HSE06 hybrid DFT run on SrCo2Ge2 (space group I4/mmm) finished: average volume per atom = 17.2 Å3/atom